## neutral Si atom interacting with a neutral Ir atom in vacuum, lowest state found, referenced to the free atoms
scalar-relativistic LDA results
remark: not checked against measurements; lacks spin-orbit coupling, which matters here
V(r = 1.5 Å): 4.106 eV
V(r = 1.6 Å): -0.555 eV
V(r = 1.8 Å): -5.211 eV
V(r = 2 Å): -6.701 eV

## dissociative electron attachment to gas-phase OCH3 yielding H⁻ and HCHO, parent molecule: methoxy radical
ωB97M-V//ωB97X-D3(BJ) results
remark: not checked against measurements
thermochemical reaction threshold ΔE(0 K): 0.18 eV

## gaseous Al(C2H5)Br2, 10 Pa diluted in 100 Pa N2
unimolecular rate theory on CCSD(T)//PBE0-D3(BJ) results
remark: the same calculation in ωB97M-V missed its lab check on main-group rates
log10 of the total first-order rate constant for one-step unimolecular decomposition, in s⁻¹, at 100 °C: -9.7
log10 of the total first-order rate constant for one-step unimolecular decomposition, in s⁻¹, at 200 °C: -4.9
log10 of the total first-order rate constant for one-step unimolecular decomposition, in s⁻¹, at 300 °C: -1.8
log10 of the total first-order rate constant for one-step unimolecular decomposition, in s⁻¹, at 400 °C: 0.3
temperature at which the total single-step unimolecular decomposition rate constant reaches 0.01 s⁻¹: 295 °C

## Si(110) surface with all other sites capped by H, band of the bend of H bonded to Ge and Si (the higher in wavenumber of 2 such; one mode per cell) at the reacting site after the step GeH3* → GeH* + H2(g) (at two bonded surface atoms (Si-GeH3 and Si-H)), cell covering 1.3 square nanometres
GGA-PBEsol results
remark: the product may have lower forms
ν̃_harm: 832 cm^-1

## polar orthorhombic HfO2 (S.G. 29, Pca21), 1.56% O site vacancies, uncompensated, (111) film, ε_biaxial = 0%, Hf32O63 per cell
GGA-PBEsol results
remark: not checked against measurements
average low-frequency dielectric constant at constant strain: 22.3
out-of-plane static dielectric constant at fixed strain: 22.5
direction-averaged optical permittivity: 5.33
ε_aa(0) at fixed strain, a being the long axis: 20.0
ε_22^S (static): 24.7
low-frequency dielectric constant along [001], the polar axis, at constant strain: 22.2

## gas-phase reaction TiF4(PMe3) → TiF4 + PMe3
a collision-limit estimate on ωB97M-V//PBE0-D3(BJ) results
remark: not checked against measurements
log10 of the upper limit to the high-pressure-limit rate constant (s⁻¹) at 200 °C: 11.0
log10 of the upper limit to the high-pressure-limit rate constant (s⁻¹) at 300 °C: 12.2
log10 of the upper limit to the high-pressure-limit rate constant (s⁻¹) at 400 °C: 13.0

## SiCl(CH3)3 adsorbed on the Ni(111) surface
detailed balance with unit sticking on rev-vdW-DF2 results
remark: this method missed its lab check on binding energies
desorption rate constant at 200 °C, log10(k/s⁻¹): 10.3
desorption rate constant at 300 °C, log10(k/s⁻¹): 11.2
desorption rate constant at 400 °C, log10(k/s⁻¹): 11.8

## Li2MgIn intermetallic [Fm-3m], r2SCAN-relaxed structure
LAK + Boltzmann transport with a constant relaxation time results
remark: the same calculation in r2SCAN missed its lab check on Hall coefficients for a constant mean free path
ordinary low-field Hall coefficient R_H at 295 K (negative for electrons): 0.975 ×10⁻¹⁰ m³/C

## amorphous Si3N4 with NH2 and NH surface densities of 4.3 and 4.3 nm⁻², respectively, surface N atom (bonded to H and 2 Si; donating an H bond to N; 1.7 Å below the adsorbate-free surface's top heavy atom) beside reacted CF3COOH (split into C2F3O2 (on Si) and H (on N)), adsorbed at a surface density of 0.86 × 10¹⁴ per cm²
PBEsol ΔSCF on r2SCAN+rVV10 geometries results
remark: its lab check passed, but had no case like this; one small patch, and a learned potential made the glass; the surface is metastable, as it has a lower form; other products may be lower
N 1s BE (vs. E_vac of the adsorbate-free surface, one-point calibration to experiment): 401.66 eV
N 1s binding energy shift relative to the substrate peak: 0.50 eV

## a-InGaZnO4 at a low density of 5.24 g/cm³, O atom (bonded to 2 Ga and 1 Zn; 3.61 Å from the defect) at an O vacancy (charge 0; the missing O was bonded to 1 Ga and 2 Zn; nearest metals Ga at 1.6 Å, Zn at 1.7 Å, Zn at 2.1 Å, Zn at 2.9 Å and Ga at 3.0 Å)
r²SCAN results
remark: not checked against measurements; a learned potential made the glass; includes a lasting rearrangement of the glass; with the core hole its sign may differ
O 1s binding energy shift in the initial-state approximation, relative to the O mean in the pristine film: -0.11 eV
O 1s binding energy shift in the initial-state approximation, relative to the same atom without the defect: -0.29 eV

## Mg-Ge co-doped wurtzite AlN with 4.17% Mg and 4.17% Ge on the cation sites, unstressed, disorder represented by a single Al44Mg2Ge2N48 quasirandom cell
r2SCAN+rVV10 results
mean Z* of Al normal to the c axis: 2.54 e
average Born effective charge of Al, ∥ c: 2.69 e
mean Z* of Mg normal to the c axis: 1.81 e
average Born effective charge of Mg, ∥ c: 1.94 e
mean Z* of Ge normal to the c axis: 2.98 e
average Born effective charge of Ge, ∥ c: 3.16 e

## wurtzite GaN with La on 33.3% of the cation sites, (0001) film at 0% biaxial strain, one quasi-random Ga32La16N48 cell, single domain
r2SCAN+rVV10 results
remark: this method missed its lab check
piezoelectric modulus d33,f of a laterally clamped film along the surface normal: 4.96 pm/V

## interstitial O in a stack of amorphous SiO2 between TaN(001) electrodes with 4.0 more O per nm², 3.3 Å inside the electrode from interface 1, 8.0×10¹³ per cm²
HSE results
remark: one site in one model
QTAIM atomic charge of O: -1.32 e

## I2 adsorbed on Al-terminated γ-TiAl(110)
optB88-vdW//rev-vdW-DF2 results
remark: the same calculation in rev-vdW-DF2 missed its lab check on binding energies
harmonic free energy of adsorption at 10 Pa and 200 °C: -0.19 eV
harmonic free energy of adsorption at 10 Pa and 300 °C: 0.04 eV
harmonic free energy of adsorption at 10 Pa and 400 °C: 0.27 eV

## non-crystalline TiO2 with 4.1 surface OH groups per square nanometer, reaction O-H* + Ru(tmm)(CO)3 → O-Ru(CO)3(tmm·H)* (Ru(tmm)(CO)3 = tricarbonyl(trimethylenemethane)ruthenium) at a full inhibitor layer of acetic acid (bound by AcOH + OH* → C2H3O2* + H2O; 4.1 per nm²), less one molecule per cell,, cell footprint 1.46 nm²
optB88-vdW//r2SCAN+rVV10 results
remark: not checked against measurements; one patch of a glass that a learned potential made
apparent activation energy relative to the separated reactants: 0.08 eV
energy barrier with respect to the adsorbed state: 1.05 eV
E_TS(inhibited) − E_TS(uninhibited), each at its best site: -0.02 eV
reaction energy from the separated reactants to the adsorbed products: -1.20 eV

## the gas-phase protolysis WH2Cp2 + HCOOH → WH2(HCOO)Cp + CpH
ωB97X-D3(BJ) results
entropy of activation at 298 K and 1 bar (singlet pathway, from separated reactants): -166.5 J/(mol K)
zero-point energy correction to the activation enthalpy from separated reactants (singlet pathway): 1.7 kJ mol⁻¹